First-principles data

## tetragonal strontium titanate (I4/mcm), Ti-site Tc (TcTi), charge -1, spin 1, about C2h symmetry, nucleus: Tc with 6 O at 1.98 to 2.02 Å, part of the defect and with the most spin
DD-PBE0 on HSE06 geometries results
remark: not checked against measurements; some of the distortion may be the host's own
eQV_zz/h for the technetium-99 nucleus: -18.2 MHz

## wurtzite aluminum nitride, Al-site Tc (TcAl), charge +1, spin 1/2, about Cs symmetry, nucleus: Tc with 4 N at 1.90 to 2.07 Å, part of the defect and with the most spin
r2SCAN on HSE06 geometries results
remark: not checked against measurements
eQV_zz/h for the technetium-99 nucleus: -41.3 MHz